Simulation summary

[r2SCAN with HSE06 band edges] Nb₃Pt/Ga₂AsSb(110) interface (remark: this method failed its lab check): n-type Schottky barrier height = 0.13 eV, p-type Schottky barrier height = 0.28 eV
[r2SCAN with HSE06 band edges] NbNi₃/InP(100) interface (remark: this method failed its lab check): n-type Schottky barrier height = 0.40 eV, p-type Schottky barrier height = 0.93 eV
[r2SCAN+rVV10 with HSE06 band edges] P4/nmm SnO(001) covered by P6₃/mmc Nb₂AlC(0001) (remark: this method failed a lab check: a barrier's change between two metals on one substrate): n-type Schottky barrier height = -0.01 eV, p-type Schottky barrier height = 0.25 eV
[r2SCAN+rVV10 with HSE06 band edges] R-3m RbLuS2(0001) on Pnma SrZnO2(001): Ev(RbLuS₂) - Ev(SrZnO₂) = 3.30 eV, Ec(RbLuS₂) - Ec(SrZnO₂) = 2.68 eV
[r2SCAN+rVV10] P6₃/mmc AgCoO₂(0001) covered by Pnma SrCaSn(001): work of separation per unit area = 2.79 J m-2, shortest film–substrate distance = 2.34 Å, interface dipole potential = -1.95 eV
[r2SCAN+rVV10] P63/mmc InSe(0001) on P-4m2 AlInP2(100) [zincblende (110)]: work of separation per unit area = 0.21 J m-2, shortest film–substrate distance = 3.38 Å, interface dipole potential = -0.06 eV
[r2SCAN with HSE06 band edges] In3Mo on amorphous SiO2 (remark: a learned potential made the glass; doubtful): p-type Schottky barrier height = 5.054 eV
[r2SCAN+rVV10] R-3m MgAl₂Se₄(0001) covered by Pnma PtSi(011): shortest film–substrate distance = 2.89 Å, interface dipole potential = 0.92 eV
[dielectric-dependent PBE0] amorphous Zr0.8Ta0.2O2.1 on Si (remark: a learned potential made the glass; this method failed its lab check): calculated forbidden gap width of the dielectric = 5.548 eV
[r2SCAN+rVV10] C222₁ Y₃TaO₇(110) covered by P-6m2 ZrTe(11-20): shortest film–substrate distance = 2.03 Å, interface dipole potential = 1.26 eV
[r2SCAN] amorphous Al₀.₆P₀.₄O₁.₉ in contact with GaN (remark: a learned potential made the glass): volumetric mass density of the gate dielectric = 2.284 g cm⁻³, high-frequency dielectric constant of the insulator = 2.168
[r2SCAN+rVV10 with HSE06 band edges] P63mc ZnO(11-20) on I-42d AgGaTe2(101): Ev(ZnO) - Ev(AgGaTe₂) = -2.23 eV, Ec(ZnO) - Ec(AgGaTe₂) = -0.77 eV